Simulation summary

Calculations on a complex of a chlorine dopant on an oxygen site and interstitial hydrogen in monoclinic ZrO2 (charge +1, spin 1/2, on the O site with 3 Zr at a mean 2.09 Å, about C1 symmetry, nucleus: Cl with 3 Zr at 2.44 to 2.64 Å and 4 O at 2.65 to 2.81 Å, part of the defect, 2.44 Å from the atom with the most spin) with HSE06 (remark: this charge is never the stable one; the isotropic part lacks core polarization; in a test radical the isotropic part was over 25% off the all-electron value) yield a smallest-magnitude principal component of A(³⁵Cl) of -1.29 MHz, a ³⁵Cl principal hyperfine coupling constant of intermediate magnitude of -3.33 MHz and a largest-magnitude principal value of the ³⁵Cl hyperfine tensor of -4.70 MHz.

With PBEsol on HSE06 geometries, we obtain for a rhodium dopant on a zinc site in wurtzite ZnO (charge +1, spin 1, about C3v symmetry, nucleus: Zn with 4 O at 1.96 to 1.97 Å, 3.34 Å from the atom with the most spin, mean of 6 alike) (remark: the isotropic part lacks core polarization) a ⁶⁷Zn Fermi contact parameter a of 2.80 MHz and a Zn-67 anisotropic HFCC A_dip (A∥ = A_iso + 2A_dip) of -0.62 MHz.

Calculations on ZnO:As (P6₃mc) with [As] = 5.9×10²⁰ cm⁻³ (1.39% of Zn sites) (periodic array of neutral dopants, undoped r2SCAN lattice, site symmetry m, no SOC) with TASK on r2SCAN geometries (remark: not checked against measurements; another form is close in energy, and other methods may prefer it) yield a change in VBM energy due to doping, with the host atom cores as reference of 0.009 eV, a retained spectral weight at the valence band maximum (VBM) of 90 %, an As character at the top of the valence band of 0.1 %, a CBM shift upon doping, with host-core alignment of 0.087 eV, a conduction-band-edge spectral weight after doping of 91 % and a CBM weight on As of 2.3 %.

With optB88-vdW//rev-vdW-DF2, we obtain for CH3CH2I adsorbed on the (0001) face of ruthenium already covered with 1.9 cyclopentadienyl ligands per square nanometer (cell cross-section 1.59 nm^2) (remark: the same calculation in rev-vdW-DF2 missed its lab check on clean surfaces; the clean surface's cell may differ in width) a coverage-induced change in adsorption energy from the clean surface (positive if weaker) of 0.14 eV.

Calculations on an iron dopant on a silicon site in TiSi (Pnma, orthorhombic) (element-rich limits at μi = μi(pure element) or where a vacancy formation energy reaches zero, other compounds neglected) with PBEsol on r2SCAN geometries (remark: not checked against measurements) yield a defect formation energy of dissolved Fe, Ti-rich chemical potentials, bulk Fe reference of -0.04 eV and a defect formation energy of dissolved Fe, Si-rich chemical potentials, bulk Fe reference of 1.67 eV.

Calculations on an O atom (bonded to 3 Ga; 3.68 Å from the defect) at an O vacancy (charge +2; the missing O was bonded to 3 Ga; nearest metals Ga at 2.6 Å, Ga at 2.7 Å, Ga at 2.8 Å, Ga at 3.0 Å and Ga at 3.4 Å) in amorphous Ga-Zn oxide (Ga:Zn = 5:1) with r2SCAN (remark: such values missed their lab check; a learned potential made the glass) yield a ¹⁷O quadrupole coupling constant (C_Q) of -4.71 MHz and an EFG asymmetry parameter η of 0.81.

With RPBE, we obtain for interstitial B at the Σ5 (310)[001] symmetric tilt grain boundary in fluorite NiSi2 (one solute atom per 0.92 nm²) (remark: not checked against measurements; on the faces it's nearly two separate defects; the fracture surfaces are metastable; the cut leaves faces that lie above the crystal's plain ones) a ΔW_sep per solute atom (Rice-Wang), solute at the most stable site of either fracture surface, negative for embrittlement of -0.15 eV.

Calculations on the reaction W-O + H2O → W-OH + H-O of one molecule with one W-O bond in amorphous WO3 (at one 1.84 Å bond picked for a low product, with the attacked W bonded to 4 O, and the leaving O to 2 W at an angle of 122° to the bond, at the transition state) with r2SCAN+rVV10 (remark: a learned potential made the glass; other bonds change too; its cells are open ones, with large voids) yield an imag. freq. (rest of host fixed) of 888 1/cm, a W–O distance (attacked atom to leaving atom) of 2.21 Å, a W(attacked)–O(molecule) distance of 2.02 Å, a distance between the O of the molecule and the transferred H of 1.24 Å and a separation between the departing oxygen and the hydrogen being transferred of 1.18 Å.

With HSE06 ΔSCF on r2SCAN+rVV10 geometries, we obtain for an F atom (bonded to As of the surface) of reacted SF6 (split into F3S (with no bond to the surface), F (on In), F (on As) and F (on Ga)) on bare, unpassivated (110) In0.5Ga0.5As (0.69 nm⁻² coverage) (remark: its lab check passed, but had no case like this; the alloy is an ordered stand-in; other products may be lower) an EB(F 1s) (adsorbate-free surface E_vac = 0, calibrated to one experimental line) of 689.24 eV.

With rev-vdW-DF2, we obtain for the elementary step SiCl4* → SiCl3* + Cl* on the Si termination of TaSi2(10-12) at 6.5 nm⁻² Br precoverage (cell cross-section 1.53 nm^2) (remark: this method missed its lab check on clean surfaces' barriers; the barrier may be too high, as the path starts above the reactants' lowest state; the layer rearranges into a higher form than its reference, and a lower one may exist; DFT didn't follow the whole path) a forward barrier Ea,fwd, referenced to the adsorbed reactant of 2.22 eV, an Ea,app (from the gas-phase reactant) of 1.87 eV and a TS energy shift, covered minus clean surface, gas-referenced of 1.79 eV.

Calculations on an SnS-type monolayer of GeTe (relaxed from a polar start) with HSE06 on r2SCAN+rVV10 geometries (remark: not checked against measurements) yield a theoretical E_gap of 1.18 eV.

With transition-state theory on RPBE, we obtain for a single Nb adatom at an A step (with a square microfacet) of Co(0001) (remark: the same calculation in r2SCAN+rVV10 missed its lab check on barriers; the prefactor is assumed, and may be tenfold off) an exchange-mediated step-descent rate per path, 25 °C of 2.1e+09 s⁻¹, an exchange-mediated step-descent rate per path, 100 °C of 8.8e+09 s⁻¹, an exchange-mediated step-descent rate per path, 250 °C of 4.5e+10 s⁻¹ and an exchange-mediated step-descent rate per path, 400 °C of 1.1e+11 s⁻¹.